Simulation summary

LaNiS<sub>5</sub>Y in P4/nmm by r2SCAN+rVV10 -> density ρ 4.71 g/cm3, energy above the convex hull of competing phases 188 meV atom⁻¹, cohesive energy of the solid 5.16 eV/atom, density of states at the Fermi level 0.11 per eV per atom
Be<sub>4</sub>CrH<sub>4</sub> in I4/mmm, (110) facet, non-spin-polarized by GGA-PBEsol -> surface energy 1.84 J/m2